Calculated properties

According to r2SCAN+rVV10, the reaction O-H* + HfCp(OMe)3 → O-Hf(C5H5)(OMe)2* + MeOH (HfCp(OMe)3 = (cyclopentadienyl)trimethoxohafnium) at a full inhibitor layer of (dimethylamino)trimethylsilane (bound by SiMe3(NMe2) + H* → SiC3H9* + C2H7N; 2.8 per nm²) on a-SiO2 with a surface OH coverage of 4.1 per nm² (surface cell area 1.45 nm²) (remark: one patch of a glass that a learned potential made; the slab has a lower form) has a reacting H-O distance at the transition state (shorter of two) of 1.18 Å, a reacting H-O distance at the transition state (longer of two) of 1.21 Å, a reacting Hf-O distance at the transition state (shorter of two) of 2.16 Å and a reacting Hf-O distance at the transition state (longer of two) of 2.39 Å.